Computed values

Mg₄N₁₂P₆Te in I4̄3m, No. 217, at 600 K by DFT (r2SCAN) → 50% thermal conductivity accumulation frequency 64 cm-1, 90% thermal conductivity accumulation frequency 254 cm-1